DFT results

InTe (P-6m2), +0.75% biaxial strain in the (0001) plane by r2SCAN meta-GGA -> effective mass of electrons 0.08 m0; vs observed: unstrained InTe (tetragonal, I4/mcm): electron mass 0.09 m_e
Cd6S3Se2Te (Cm) by DFT (PBEsol) -> unit cell dimension a 22.16 angstrom, unit cell dimension b 4.266 angstrom, lattice parameter c 6.949 angstrom, crystallographic density D_x 5.342 g/cm^3, mean nearest-neighbour distance 2.576 angstrom, β (conventional cell) 90.10 °
WMo3S2Se6 (Cm), -3% biaxial strain in the (100) plane by r²SCAN+D3(BJ) (remark: doubtful) -> effective mass of electrons 0.48 m0
Cd4SSe3 (P4/mmm) by DFT (PBEsol) -> V/N 22 Å^3/atom
AgCoO2 (R-3m), +0.75% uniaxial strain along [0001] by CHGNet 0.3.0+D3(BJ) (machine-learned potential) -> elastic strain energy 0.484 meV/atom, uniaxial stress σ (positive in tension) 1.689 GPa
GaAlInN3 (P3m1) by r2SCAN meta-GGA -> directionally averaged hole effective mass (harmonic mean) 0.695 m0
In2AlPSb2 (I-4m2) by PET-OMAD-S (machine-learned potential) -> G_H 24.66 GPa, isotropic Young's modulus in the Voigt–Reuss–Hill (VRH) scheme 63.62 GPa, elastic stiffness coefficient c11 89.53 GPa, elastic stiffness coefficient c12 22.70 GPa, elastic stiffness coefficient c13 39.57 GPa, elastic stiffness coefficient c33 72.28 GPa
Zr2P2ClBr, isolated sheet, +1% biaxial strain in its plane by DFT (PBEsol) (remark: doubtful) -> VBM depth below vacuum 4.3 eV
zinc-blende GaAs (F-43m), -2.4% biaxial strain in the (001) plane by PET-OMat-S (machine-learned potential) -> minimum optical phonon frequency ω_min at the Γ point (imaginary modes negative) 258.6 1/cm
In2SbAs (P-4m2), +3% biaxial strain in the (001) plane by DFT-LDA -> V/N 31 Å^3/atom
CdMg3S3Se (P3m1) by PBE0@PBE -> computed E_g 3.8 eV
GeSi3O8 (C2) by SevenNet-l3i5 (machine-learned potential) (remark: without LO-TO splitting) -> maximum zone-center phonon frequency (no LO-TO splitting) 1153 1/cm
In2SeS (Pmn21) by HSE06@PBE -> computed E_g 1.9 eV
BaSnZr2O6 (Pmm2) by HSE06@PBE -> computed E_g 4.2 eV
MgHgCl2Br2 (Cm) by HSE06@PBE -> computed minimum vertical band gap 3.457 eV
CsSrBr3 (Pm-3m), on the lattice of CsCaBr3 by HSE06@PBE -> computed E_g 5.7 eV